Simulation summary

r²SCAN predicts that MgAuO2 [Cmmm] has a σ_abs/V for a small spherical nanoparticle in water at λ = 400–700 nm of 3.4 μm²/μm³ and a σ_abs/V for a small spherical nanoparticle in water at λ = 700–1350 nm of 3.0 μm²/μm³.